Computed values

Formula; Case; Method; Remark; Isotropic ¹⁷⁷Hf hyperfine coupling a [MHz]; Axial ¹⁷⁷Hf hyperfine coupling b (A∥ = a + 2b) [MHz]
monoclinic HfO2; vacant O site (Va_O), charge -2, spin 1, on the O site with 4 Hf at a mean 2.20 Å, about C1 symmetry, nucleus: Hf with 6 O at 2.09 to 2.25 Å, 3.25 Å from the atom with the most spin; PBEsol on HSE06 geometries; "hardly checked against measurements for such a metal; the ground state is unsure; the orbital term is left out, and may be large; the isotropic part lacks core polarization"; -3.43; 3.06